RPBE on r2SCAN+rVV10 geometries gives one Bi atom on a perfect, vacancy-free 1T-ZrS₂ ML sheet (freestanding) (remark: not checked against measurements; may not be converged) a ΔE‡ for passage through the sheet, relative to the landing site of 3.09 eV.
RPBE//rev-vdW-DF2 predicts that CO adsorbed on the Al/Ni termination of NiAl(110) (remark: the same calculation in rev-vdW-DF2 missed its lab check on binding energies) has an adsorption Gibbs free energy ΔG_ads(T, p) at T = 200 °C and p = 10 Pa, harmonic approximation of 0.22 eV, an adsorption Gibbs free energy ΔG_ads(T, p) at T = 300 °C and p = 10 Pa, harmonic approximation of 0.44 eV and an adsorption Gibbs free energy ΔG_ads(T, p) at T = 400 °C and p = 10 Pa, harmonic approximation of 0.67 eV.
ωB97M-V//r2SCAN+rVV10 predicts that Si(OH)(OtBu)3 adsorbed on hydroxylated α-Al2O3(0001), with 15.3 bridging OH per nm² (coverage 0.73 per nm², intact) (remark: not checked against measurements) has an adsorption energy (negative if bound) of -1.57 eV.
ωB97M-V//ωB97X-D3(BJ) predicts that dissociative electron attachment to gas-phase Si(SH)₃ forming SH⁻ and Si(SH)₂ (remark: not checked against measurements) has a thermodynamic threshold energy at 0 K of -0.45 eV.
r2SCAN gives the substitutional-interstitial Al-O pair (Al on the Rh site) in metallic rhodium (Fm3̄m) (108-site supercell, 3.22 Å apart, sharing 2 host neighbours, O beside 4 Rh) (remark: not checked against measurements; the interaction reaches far, so further shells and periodic images may matter) a binding energy of the complex (positive if association is favoured) of -0.064 eV.
r2SCAN+rVV10 gives the reaction H2O(g) → OH* + H* (dissociative adsorption) at neighbouring atoms of two dimers in one row (bare Ge and bare Ge) on clean Si(001)-2×1 (2.36 nm² cell) a d(O–Ge) at the TS (bond formed) of 1.94 Å, a d(H–Ge) at the TS (bond formed) of 1.75 Å, a TS bond length of the O–H bond that is cleaved of 1.45 Å and a lower bound on the imaginary vibrational wavenumber of the transition state of 1116 cm^-1.
ωB97M-V//r2SCAN+rVV10 predicts that H2O adsorbed on a full inhibitor layer of butanethiol (bound by BuSH + OH* → C4H9S* + H2O; 3.1 per nm²) on amorphous Ta₂O₅ with 4.7 OH/nm² (1.27 nm² cell) (remark: r2SCAN+rVV10 missed its lab check on layers' densities and losses; one patch of a glass that a learned potential made; the slab has a lower form) has a non-dissociative adsorption energy (negative if bound) of -0.88 eV.
RPBE-D3//r2SCAN+rVV10 gives HBr adsorbate on a bare germanium (100) substrate, p(2×2) buckled-dimer surface (coverage 0.78 per nm², reacted: split into Br (on Ge) and H (on Ge), 1 Br-H bond opened) (remark: the same calculation in r2SCAN+rVV10 missed its lab check) a reaction energy for chemisorption from the gas, with reaction at the surface (negative = exothermic) of -1.73 eV.
r2SCAN+SOC gives SrAg₂Ge₂ (I4/mmm) (r2SCAN structure) an a-axis ρ₀λ figure of merit in the constant-mean-free-path approximation of 18.8 ×10⁻¹⁶ Ω m², a product of bulk resistivity and electron mean free path for current along c, with constant mean free path of 12.2 ×10⁻¹⁶ Ω m² and a constant-mean-free-path ρλ (harmonic mean over the three principal axes) of 15.9 ×10⁻¹⁶ Ω m².
HSE06 gives F on O's site next to interstitial H in monoclinic HfO2 (P21/c) (in its lowest form at each charge) (remark: the pair may not be bound; not checked against measurements) a trace of the relaxation volume tensor for q = +2, EF at the VBM of 1.4 Å^3, a relaxation volume ΔV_rel of the +2 charge state, Fermi energy at the conduction band edge of 1.5 Å^3, a biaxial strain coefficient of the formation energy ((001) plane, tensile strain positive) in charge state +2, Fermi energy at the valence-band maximum of -23 meV/% and a strain derivative of the defect formation energy under uniaxial tension along [100], charge state +2, Fermi level at the VBM of 45 meV/%.
r2SCAN predicts that a K_Ga center in gallium(III) nitride (net spin 1 μB at charge -1 and 0 μB at charge -2) has a configuration coordinate displacement ΔQ for the -1/-2 transition of 2.06 amu^½ Å and a max. atomic displacement, -1/-2 of 0.19 Å.
HSE06 gives an O vacancy with extra NH, near the a-HfO₂/a-In₂O₃ interface (2.0 Å into the amorphous HfO2 from interface 1) (remark: one site in one model; the passivant doesn't stay bonded at the defect; this method missed its lab check) an isotropic part of the 14N hyperfine tensor at the atom with the largest spin, charge state +4 of 22.0 MHz.